With r2SCAN, from the Fermi surface, we obtain for Pt3Cu2In3 (Cmcm) a mean plasma frequency of 5.64 eV.

With r2SCAN, we obtain for the (110) surface of TiGe3O8 (Cmmm) a surface energy of 1.08 J/m².